Simulation summary

## organosilicate glass (SiCOH) in porous form (methyl:Si = 2:3, cell formula Si27C18O45H54), reaction Si-CH3 + H2 → Si-H + CH4 of one molecule with one Si-CH3 bond, for one representative 1.84 Å Si–C bond, attacked Si coordinated by 3 O and 1 C, leaving C by 3 H and 1 Si, at 111°, 111° and 111° to the breaking bond
rev-vdW-DF2 on r2SCAN+rVV10 geometries results
remark: not checked against measurements; the glass is a bond-switching model
energy of the pre-reaction complex relative to the gas-phase molecule and the bare glass: -0.08 eV